Q: What does HISS give for Si-site As paired with a C vacancy in 4H-carborundum (on the hexagonal C and hexagonal Si sites, net moment 1 μB at charge +2 and 0 μB at charge +1) (remark: such values missed their lab check)?
A: The luminescence band width at 0 K for capture of an electron by the defect with charge +2 is 0.37 eV and the 0 K emission peak width (FWHM) for capture of a VBM hole by the +1 charge state is 0.38 eV.

Task: estimate the ωB97M-V//ωB97X-D3(BJ) result for gaseous RuCl3(OH) (name: trichloro(hydroxo)ruthenium).
Answer: weight of Ru-centered 4d orbitals in the relaxed anion's excess-electron orbital 81 %, weight of Ru-centered 5s orbitals in the relaxed anion's excess-electron orbital 10 %, weight of Cl-centered 3p orbitals in the relaxed anion's excess-electron orbital 6 % and rms radius of the added electron's orbital at the anion equilibrium geometry 1.2 Å

Task: estimate the HISS result for interstitial Au in monoclinic HfO2 [P21/c] (net spin 0 μB at charge +3 and 1 μB at charge +2) (remark: one charge is never the lowest (negative U); the host also self-traps holes; such barriers missed their lab check, and real ones can be far lower).
Answer: classical barrier to hole trapping by the defect in charge state +2, from configuration-coordinate curves 0.36 eV and Marcus activation energy for hole capture by the defect in charge state +2 0.26 eV

Task: estimate the scalar-relativistic Hartree-Fock result for a two-atom system of uncharged Al and Br in free space (most stable electronic state found, E = 0 for the dissociated atoms) (remark: not checked against measurements).
Answer: energy relative to the separated atoms at R = 0.5 Å 945.3 eV, energy relative to the separated atoms at R = 0.6 Å 545.7 eV, energy relative to the separated atoms at R = 0.7 Å 317.8 eV, energy relative to the separated atoms at R = 0.8 Å 195.5 eV, energy relative to the separated atoms at R = 0.9 Å 127.2 eV and energy relative to the separated atoms at R = 1 Å 85.96 eV

Q: What does transition-state theory with Eckart tunneling on ωB97M-V//ωB97X-D3(BJ) give for the gas-phase reaction Ir(CH2CHCH2)(CO)3 + HCl → IrCl(CO)3 + CH3CHCH2 (remark: this method missed its lab check on rates; part of the path wasn't followed, so the barrier may be higher)?
A: The log₁₀[k∞(100 °C)/(cm³ molec⁻¹ s⁻¹)] is -20.4, the log₁₀[k∞(200 °C)/(cm³ molec⁻¹ s⁻¹)] is -18.9, the log₁₀[k∞(300 °C)/(cm³ molec⁻¹ s⁻¹)] is -17.9 and the log₁₀[k∞(400 °C)/(cm³ molec⁻¹ s⁻¹)] is -17.2.

Q: What does DFT (PBEsol) give for a single Cu adatom on Ta(110) with Al in a quarter of its top layer (remark: not checked against measurements; the added element's arrangement is assumed)?
A: The ΔE_hop, easy direction is 0.508 eV.

Task: estimate the transition-state theory on r2SCAN+rVV10 result for the reaction Ru(tmm)(CO)3 → Ru(tmm)(CO)2* + CO* (Ru(tmm)(CO)3 = tricarbonyl(trimethylenemethane)ruthenium) at a full inhibitor layer of C6H6 (bound by C6H6 → C6H6*; 2.5 per nm²), less one molecule per cell, on bare Ru(0001) (1.57 nm² cell, gas at 10 Pa) (remark: not checked against measurements; with estimated vibrations).
Answer: Ea(from adsorbed state, 250 °C) in the Arrhenius rate law 0.10 eV, log10 of the prefactor of the reaction from the adsorbed state in s⁻¹ at 250 °C 13.1, log10(k/s⁻¹) from the adsorbed state at 250 °C 12.1, log10 of the reverse rate constant in s⁻¹ at 250 °C 8.8 and lg(rf / s⁻¹) per site, reverse reaction excluded, T = 250 °C 4.2

Q: What does r2SCAN on HSE06 geometries give for Ru on In's site in bixbyite In2O3 [Ia-3] (charge +2, spin 3/2, on the In site with 6 O at a mean 2.18 Å, about S6 symmetry, nucleus: O with 4 In at 2.11 to 2.25 Å, 4.01 Å from the atom with the most spin, mean of 6 alike) (remark: in a test radical the isotropic part was over 25% off the all-electron value)?
A: The ¹⁷O A_iso is -0.77 MHz and the oxygen-17 anisotropic hyperfine constant b, defined by A∥ = a + 2b is -0.38 MHz.

Q: What does PBE0-D3(BJ)/SMD//B3LYP-D4 give for the aqueous cleavage of the Si-Cl bond of SiCl2(OH)-Cl by HF2⁻ (3 further explicit waters, etchant at 1 mol/L, associative path) (remark: this method missed its lab check)?
A: The Gibbs free energy of association of the separated reactants into the reactant complex at 25 °C is 13.8 kJ/mol, the ΔG‡(TS1) vs. separated reactants (Si–F formation + H transfer, 25 °C) is 36.8 kJ/mol, the G(adduct intermediate) − G(separated reactants) at 25 °C is -18.5 kJ/mol, the free energy of the second transition state (Si–Cl bond breaking) relative to the isolated reactants at 25 °C is -10.0 kJ/mol and the ΔG of the product complex vs. separated reactants (25 °C) is -69.8 kJ/mol.

Task: estimate the HISS result for substitutional F at the O site in a-InGaZnO with In:Ga:Zn = 3:2:1 (in place of an O atom that had two Ga neighbors at 1.86 and 1.95 Å and one In neighbor at 2.15 Å) (remark: a learned potential made the glass; not checked against measurements; one site in one model; includes a lasting rearrangement of the glass).
Answer: V_O filling energy per ½F2 (charge 0 vacant, +1 occupied, εF at the CBM, negative if energy is released) -5.41 eV and V_O filling energy per ½F2 (charge +2 vacant, +1 occupied, εF at the CBM, negative if energy is released) -5.13 eV

Task: estimate the PBE0-D3(BJ) on r2SCAN+rVV10 geometries result for the reaction Si-O + H2O → Si-OH + H-O of one molecule with one Si-O bond in amorphous SiOₓ with x = 1.5 (modelled as Si44O66) (at one 1.64 Å bond picked as typical, with the attacked Si bonded to 4 O, and the leaving O to 2 Si at an angle of 124° to the bond) (remark: barely checked against measurements; the glass is a bond-switching model; probably about 0.2 eV too low, to judge by coupled cluster on molecules; the highest of 2 saddles; a higher saddle may lie on the way).
Answer: transition state energy ETS (referenced to the free gas and pristine glass) 1.56 eV and activation barrier ΔE‡ referenced to the molecule's most stable precursor state at the bond 2.13 eV

Q: What does rev-vdW-DF2 give for a 6-atom Cu cluster on β-Si3N4(0001) with 6.0 Si-H and 6.0 NH per nm² (lowest-energy structure found, unreacted with the surface) (remark: the same calculation in r2SCAN+rVV10 missed its lab check; rests on an intact structure that is metastable against reacting with the surface)?
A: The average adatom–adatom binding energy per atom of the cluster, isolated-adatom reference (positive = attractive) is 1.55 eV, the energy to remove one atom from the cluster as an isolated adatom is 2.38 eV, the excess energy per atom relative to the bulk metal is 1.46 eV, the Eb = (E_slab + n E_atom − E_cluster/slab)/n is 2.14 eV, the fragmentation energy into adsorbed clusters of 4 and 2 atoms is 1.78 eV and the fragmentation energy into adsorbed clusters of 3 and 3 atoms is 2.60 eV.

Task: estimate the harmonic transition-state theory on RPBE//rev-vdW-DF2 result for the reaction TaH2(Cp)* → TaH(Cp)* + H* on Si-terminated TaSi2(10-12) (remark: the surface itself rearranges).
Answer: log₁₀ of the forward rate constant kf (s⁻¹) at 200 °C 12.3, log₁₀ of the forward rate constant kf (s⁻¹) at 300 °C 12.5 and log₁₀ of the forward rate constant kf (s⁻¹) at 400 °C 12.6

Q: What does a mean-field microkinetic model on r2SCAN+rVV10//rev-vdW-DF2 (worse than guessing on published processes) give for Rh growth on Rh(111) by thermal ALD, half-cycle A: Rh(CH2CHCH2)(CO)2, half-cycle B: H2 (doses: 10 Pa for 2 s then 100 Pa for 10 s, with 5 s purges) (remark: this model missed its lab check; the model has no sink for the precursor's carbon, so any that stays limits growth; the slab's lower magnetic state isn't used; self-limited growth)?
A: The net Rh atom uptake per ALD cycle at 200 °C is 4.2 atoms/nm².

Q: What does transition-state theory on rev-vdW-DF2//r2SCAN+rVV10 give for the reaction SiCl4 → SiCl3* + Cl* (opening one of the surface's Si-O bonds) on dried amorphous SiO2 with 1.4 × 10¹⁴ free OH/cm² and strained, exposed surface Si (1.45 nm² surface unit cell, gas-phase pressure of 10 Pa) (remark: this method missed its lab check on sticking probabilities; one patch of a glass that a learned potential made; the product can fall back, so it assumes a further step that takes 1 s; the slab has a lower form)?
A: The log10 of the net turnover frequency in s⁻¹ at 150 °C, neglecting competing reactions is -2.9, the log10 of the net turnover frequency in s⁻¹ at 250 °C, neglecting competing reactions is -2.4, the log10 of the net turnover frequency in s⁻¹ at 350 °C, neglecting competing reactions is -3.3 and the log10 of the net turnover frequency in s⁻¹ at 450 °C, neglecting competing reactions is -4.6.

Q: What does harmonic transition-state theory on r2SCAN+rVV10//rev-vdW-DF2 give for the reaction Mo((CH3)3CN)2(NH)* → Mo((CH3)3CN)2* + NH* on Mo/N-terminated β-Mo2N(001) (remark: the same calculation in rev-vdW-DF2 missed its lab check on barriers)?
A: The log₁₀ of the forward rate constant kf (s⁻¹) at 200 °C is 0.6, the log₁₀ of the forward rate constant kf (s⁻¹) at 300 °C is 2.8 and the log₁₀ of the forward rate constant kf (s⁻¹) at 400 °C is 4.4.